{"formula": "BiNiSe", "sg": "Pmn21, No. 31", "xc": "PBEsol", "cell volume per atom [Å3/atom]": 20.1}